According to EAM (force field), CoAgCu [P21/m] has a shear modulus (Hill average) of 38.83 GPa and a Young's modulus (Hill average) of 106.2 GPa.
At the MACE-MPA-0 (machine-learned potential) level, PdPt₃S₄ [Fmmm] shows a shear modulus (Hill average) of 26.77 GPa, a Young's modulus (Hill average) of 74.40 GPa, a highest zone-centre vibration of the computed cell of 391.8 cm⁻¹, an energy of mixing from PtS and PdS in the P42/mmc structure of -11.09 meV/atom, a Poisson's ratio (Hill average) of 0.390 and a longitudinal speed of sound in a polycrystal of 4.084 km/s.
At the MACE-MPA-0 (machine-learned potential) level, W₃ZrGeSi₄ [Cm] shows a shear modulus (Hill average) of 86.85 GPa, a Young's modulus (Hill average) of 225.5 GPa, a highest zone-centre vibration of the computed cell of 353.6 cm⁻¹, an energy of mixing from W3Ge2Si4 and W3Zr2Si4 in the C2/m structure of -2.644 meV/atom, a Poisson's ratio (Hill average) of 0.298 and a longitudinal speed of sound in a polycrystal of 5.444 km/s.
At the rigid-ion Morse (force field) level, MgGeO₃ [Cm] shows a shear modulus (Hill average) of 58.58 GPa, a Young's modulus (Hill average) of 154.0 GPa, a Poisson's ratio (Hill average) of 0.314, a longitudinal speed of sound in a polycrystal of 6.993 km/s, a transverse speed of sound in a polycrystal of 3.639 km/s and an elastic Debye temperature of 547.1 K. When MgGeO3 (ilmenite structure, R-3) is measured, the longitudinal speed of sound is 7.97 km/s (polycrystal) and the transverse speed of sound is 4.21 km/s (polycrystal).
At the PET-OMat-S+D3(BJ) (machine-learned potential) level, In3Al3Sb2PAs3 [P31m] shows a shear modulus (Hill average) of 27.82 GPa, a Young's modulus (Hill average) of 72.04 GPa, a highest zone-centre vibration of the computed cell of 401.1 cm⁻¹, an energy of mixing from InAlPAs and InAlSbAs in the P3m1 structure of -12.20 meV/atom, a Poisson's ratio (Hill average) of 0.295 and a Vickers hardness (empirical estimate) of 4.201 GPa.
According to PBE, LiAg3Br4 [C2/m] has a shear modulus (Hill average) of 8.85 GPa and a Young's modulus (Hill average) of 24.43 GPa.
According to PBEsol, In4As2PSb [P-42m] has a shear modulus (Hill average) of 24.82 GPa, a Young's modulus (Hill average) of 64.54 GPa, a highest zone-centre vibration of the computed cell of 284.3 cm⁻¹, an energy of mixing from In4P3Sb and In4As3Sb in the P-43m structure of 1.926 meV/atom, a Poisson's ratio (Hill average) of 0.300 and a Vickers hardness (empirical estimate) of 3.748 GPa.
At the PBE level, TlAg [Pm-3m] shows a shear modulus (Hill average) of 3.25 GPa, a Young's modulus (Hill average) of 9.51 GPa and a Poisson's ratio (Hill average) of 0.461.
According to PET-OMAD-S (machine-learned potential), PdAuCu₂Sn₂ [I4mm] has a shear modulus (Hill average) of 29.44 GPa, a Young's modulus (Hill average) of 81.25 GPa, an elastic constant C11 of 143.8 GPa, an elastic constant C12 of 93.60 GPa, an elastic constant C13 of 100.2 GPa and an elastic constant C33 of 138.3 GPa.
At the MACE-MPA-0 (machine-learned potential) level, HgGaAlO₄ [R3m] shows a shear modulus (Hill average) of 32.75 GPa, a Young's modulus (Hill average) of 91.74 GPa, an elastic constant C11 of 208.7 GPa, an elastic constant C12 of 142.2 GPa, an elastic constant C13 of 105.6 GPa and an elastic constant C33 of 262.2 GPa.
At the PET-OMat-S (machine-learned potential) level, BaYbPBr [R3m] (remark: doubtful: it relaxed to a cell whose proportions differ from the given one's by over 8%) shows a shear modulus (Hill average) of 17.42 GPa, a Young's modulus (Hill average) of 44.60 GPa, an elastic constant C11 of 68.23 GPa, an elastic constant C12 of 21.07 GPa, an elastic constant C13 of 24.10 GPa and an elastic constant C33 of 38.92 GPa.
At the SevenNet-l3i5 (machine-learned potential) level, Sc₄AlGaN₆ [Cm] shows a shear modulus (Hill average) of 57.83 GPa, a Young's modulus (Hill average) of 153.1 GPa, a highest zone-centre vibration of the computed cell of 661.0 cm⁻¹, a Poisson's ratio (Hill average) of 0.324, a longitudinal speed of sound in a polycrystal of 7.510 km/s and a transverse speed of sound in a polycrystal of 3.836 km/s.
According to PBE, ordered Sn₀.₅Ge₀.₅Se₀.₂₅Te₀.₇₅ [Cm] has a shear modulus (Hill average) of 18.36 GPa, a Young's modulus (Hill average) of 45.77 GPa, a Poisson's ratio (Hill average) of 0.246, a longitudinal speed of sound in a polycrystal of 3.035 km/s and a transverse speed of sound in a polycrystal of 1.761 km/s.
According to PET-OMAD-S (machine-learned potential), ordered Pt₂Ge₀.₅Si₀.₅ [C2/m] has a shear modulus (Hill average) of 53.12 GPa and a Young's modulus (Hill average) of 146.6 GPa.
At the SevenNet-l3i5 (machine-learned potential) level, ordered Ga₀.₅Al₀.₁₂₅In₀.₃₇₅Sb [R3m] shows a shear modulus (Hill average) of 15.44 GPa, a Young's modulus (Hill average) of 40.06 GPa, an elastic constant C11 of 56.27 GPa, an elastic constant C12 of 23.16 GPa, an elastic constant C13 of 20.14 GPa and an elastic constant C33 of 56.88 GPa.
According to SevenNet-l3i5 (machine-learned potential), Cs₂PbSnI₆ [P4/mmm] has a shear modulus (Hill average) of 6.25 GPa, a Young's modulus (Hill average) of 16.99 GPa, an elastic constant C11 of 40.09 GPa, an elastic constant C12 of 9.80 GPa, an elastic constant C13 of 10.08 GPa and an elastic constant C33 of 40.66 GPa.
At the MACE-MPA-0 (machine-learned potential) level, GeTiO₄ [Pmmm] shows a shear modulus (Hill average) of 105.5 GPa and a Young's modulus (Hill average) of 266.8 GPa.
At the MACE-MPA-0 (machine-learned potential) level, ordered Cd₀.₅Zn₀.₅WO₄ [P2] shows a shear modulus (Hill average) of 39.53 GPa and a Young's modulus (Hill average) of 106.6 GPa.
According to MACE-MPA-0 (machine-learned potential), Ge5SSe2Te2 [Cm] has a shear modulus (Hill average) of 11.62 GPa, a Young's modulus (Hill average) of 30.79 GPa, a Poisson's ratio (Hill average) of 0.325, a longitudinal speed of sound in a polycrystal of 2.906 km/s, a transverse speed of sound in a polycrystal of 1.479 km/s and an elastic Debye temperature of 168.2 K.
At the SevenNet-0 (machine-learned potential) level, Ga₂Al₃NP₄ [Cm] shows a shear modulus (Hill average) of 35.10 GPa, a Young's modulus (Hill average) of 93.09 GPa, a Poisson's ratio (Hill average) of 0.326, a Vickers hardness (empirical estimate) of 5.300 GPa, a longitudinal speed of sound in a polycrystal of 6.508 km/s and a transverse speed of sound in a polycrystal of 3.307 km/s.
At the SevenNet-0 (machine-learned potential) level, Pt3Ni5Si4 [P3m1] shows a shear modulus (Hill average) of 18.64 GPa, a Young's modulus (Hill average) of 53.38 GPa, an elastic constant C11 of 235.1 GPa, an elastic constant C12 of 217.6 GPa, an elastic constant C13 of 120.3 GPa and an elastic constant C33 of 100.9 GPa.
According to PET-OMat-S (machine-learned potential), La₄Mn₃Co₅Ge₄ [R3m] has a shear modulus (Hill average) of 32.32 GPa, a Young's modulus (Hill average) of 84.94 GPa, a highest zone-centre vibration of the computed cell of 291.6 cm⁻¹ and an energy of mixing from LaCo2Ge and LaMn2Ge in the R-3m structure of -20.63 meV/atom.
At the PET-OMat-S (machine-learned potential) level, VNbO₄ [Imm2] shows a shear modulus (Hill average) of 22.55 GPa and a Young's modulus (Hill average) of 63.05 GPa.
At the MACE-MPA-0 (machine-learned potential) level, Ag2HgSiTe4 [I-42m] shows a shear modulus (Hill average) of 11.86 GPa, a Young's modulus (Hill average) of 32.00 GPa, an elastic constant C11 of 47.07 GPa, an elastic constant C12 of 30.09 GPa, an elastic constant C13 of 30.44 GPa and an elastic constant C33 of 43.14 GPa.